First-principles data

Crystal	Symmetry	Theory	Remark	Magnetic moment per atom [μB/atom]	experiment
CaY4GaS4	I4/m	r²SCAN	-	0.00	-
CuTi24Hf8C20S16	P-3m1	r²SCAN	-	0.00	-
dysprosium iron silicide (DyFeSi)	P4/nmm	r²SCAN	4f moments left out	0.00	saturation moment per atom 1.73 μB (PbFCl type)
BiAg2BrClF3	P-1	HSE06	-	0.00	-
HfZrO4	I-4m2	r²SCAN	-	0.00	-
Cd4Cs5As2Te2Br3	P4/mmm	r²SCAN	-	0.00	-
potassium lanthanum tungsten oxide (KLaWO5)	P2_12_12_1	r²SCAN	-	0.00	-
Li2SrGeO4	P3121	r²SCAN	-	0.00	-